DFT results

Ni₂AsBr (#187) | MACE-MPA-0 (machine-learned potential) | mean atomic volume 17.0 Å^3/atom
tetragonal Pt<sub>5</sub>Rh<sub>3</sub> (I4/mmm), ε<sub>biax</sub> = -0.5% in the (001) plane | r²SCAN | mean atomic volume 14.6 Å^3/atom